Simulation summary

Crystal & Symmetry & Theory & Shear modulus [GPa] & Young's modulus [GPa] \\
\hline
LiSn2Te3 & P-3m1 & r2SCAN+rVV10 & 18 & 47 \\